Computed values

* Ca2Ge [Pnma]: r2SCAN+SOC (remark: The undoped crystal's own electrons and holes change the coefficient by 10 μV/K or more up to 10¹⁸ per cm³ at 600 K and up to 10¹⁹ at 900 K, and the second set's often at heavier doping and lower temperature too. Those values, of which some even have their sign reversed, hang on the gap, and on giving electrons and holes the same relaxation time. r2SCAN usually makes a gap too narrow. HSE06 gives these bands a gap of 0.74 eV) 300 K intrinsic carrier concentration 1e+14 cm^-3, 600 K intrinsic carrier concentration 1.1e+17 cm^-3, 900 K intrinsic carrier concentration 1.9e+18 cm^-3